DFT results

Formula & Symmetry & System & Method & Remark & Result \\
\hline
Mo3ReS6Se2 & Cm & neutral Mo interstitial, 24-atom cell & r2SCAN+rVV10 & doubtful: the cells may differ in a second way, such as a distortion that only some of them made, so their differences needn't come from the stated change & density of states within about 0.4 eV of the Fermi level 0.332 states/eV per atom \\
WNbTe4 & P-6m2, hexagonal & neutral Te on the Nb site (TeNb), 24-atom host supercell & DFT-PBEsol & - & density of states within about 0.4 eV of the Fermi level 0.404 states/eV per atom \\
CrMoN2 & P3m1 & C substituting for N (site 1 of 4), 25% C & DFT-r2SCAN & doubtful & density of states within about 0.4 eV of the Fermi level 0.453 states/eV per atom \\
Fe6Co3PdNi2 & Cmmm & - & DFT-r2SCAN & - & density of states within about 0.4 eV of the Fermi level 0.764 states/eV per atom; spin polarisation near the Fermi level -65.94 %; largest spin moment on one atom 2.957 μB \\
Sn2SiGe7 & Cm, monoclinic & neutral Sn vacancy (VSn) (next to 4 Ge), 30-atom host supercell & DFT (LDA) & - & density of states within about 0.4 eV of the Fermi level 0.232 states/eV per atom \\
HfZr5N6 & P2/m & O substituting for N (site 2 of 4), 1 in 12 & DFT-r2SCAN & - & density of states within about 0.4 eV of the Fermi level 0.319 states/eV per atom \\
GaAuLi2 & F-43m, cubic & Ga-site Ge (GeGa), 1 of 8 replaced & vdW-DF-cx & - & density of states within about 0.4 eV of the Fermi level 0.298 states/eV per atom \\
TiZrSi2 & Pmn21, orthorhombic & Si-site Ge (GeSi) (next to 2 Si, 4 Ti and 3 Zr), Ge doping level: 6.25% & DFT (LDA) & - & density of states within about 0.4 eV of the Fermi level 0.351 states/eV per atom \\
Al6NbTi & Cmmm, orthorhombic & Nb-site Mo (MoNb), 1 of 4 replaced & DFT-PBEsol & - & density of states within about 0.4 eV of the Fermi level 0.313 states/eV per atom \\
zeta-Nb4C3 & - & neutral Nb vacancy (VNb) (3-fold site), 28-atom host supercell & DFT-PBE & - & density of states within about 0.4 eV of the Fermi level 0.386 states/eV per atom \\
Al8C3SiGe2 & Cm & - & DFT (LDA) & - & density of states within about 0.4 eV of the Fermi level 0.177 states/eV per atom \\
Bi2Al2Te3 & R-3m, rhombohedral & - & DFT-PBEsol & - & density of states within about 0.4 eV of the Fermi level 0.279 states/eV per atom \\
Heusler AlRu2Ti & - & Ti-site Mn (MnTi), 1 of 8 replaced & DFT-r2SCAN & doubtful & density of states within about 0.4 eV of the Fermi level 0.658 states/eV per atom; spin polarisation near the Fermi level 3.21 % \\
antiperovskite MgCNi3 & - & - & DFT-PBEsol & doubtful & density of states within about 0.4 eV of the Fermi level 0.669 states/eV per atom \\
cubic Laves phase Ir2Sr & - & Ir-site Ru (RuIr), 1 of 16 replaced & DFT-PBEsol & doubtful: the average over energy may be far from the value at the Fermi level itself, and can even change the other way & density of states within about 0.4 eV of the Fermi level 0.955 states/eV per atom \\
AuAg9In2 & P4/mmm & Al substituting for In, 1 in 4 & AM05 & doubtful & density of states within about 0.4 eV of the Fermi level 0.292 states/eV per atom \\